First-principles data

formula; symmetry; case; theory; result
MoRe3C2; No. 187; -; r2SCAN; B0 396 GPa
Si2Te3; No. 166; -; r2SCAN; "intermediate-to-maximum principal plasma frequency ratio 1; α_sol (flat surface) 49 %; negative of the ratio of the real to the imaginary part of the permittivity at 1550 nm 0.61; optical reflectivity at a wavelength of 1550 nm 64 %; reflectivity difference ΔR between polarisations at λ = 1550 nm 42 points"
Li4Al3NbO8; No. 156; -; r2SCAN; "shear modulus 98 GPa; Young's modulus 242 GPa"
SrCuSF; P4/nmm; (112) surface; r2SCAN; surface energy σ 0.68 J/m2